formula  symmetry  case  theory  remark  result
BaSrPdGa  R3m, no. 160  -  GGA-PBEsol  -  volume 34.7 Å^3/atom
Sr2Pd2Mn2SiGe3  C2  -  optB86b-vdW  doubtful: it includes the strain energy of another functional's geometry  mixing energy relative to SrPdMnGe2 and SrPdMnSi2 in the I-4m2 structure -0.052 meV per atom
Pt4AuCuSn2  Amm2  on the lattice of Ni4AuCuSn2  GGA-PBEsol  -  intrinsic resistivity at 300 K 9.5 μΩ-cm
Rb2ThAu2Se4  C2/m, no. 12  lattice fixed to that of Rb2ThAu2Te4  r²SCAN  -  static dielectric constant 15.6
TaAu5  Cmmm, no. 65  -  GGA-PBEsol  -  E_form 0.04 eV/atom
Y2ScAl6  P6/mmm, no. 191  lattice fixed to that of Y2ScGa6  LAK  doubtful  DOS within ~0.2 eV of E_F 0.503 states/eV per atom
GaB7N8  P3m1, no. 156  -  HSE06+BSE  -  n_BSE(589 nm) 2.174
BaSr2MgTe4  P2/m  -  GGA-PBEsol  -  S-wave velocity of the polycrystalline material 1.990 km/s; Debye temperature (elastic) 201.3 K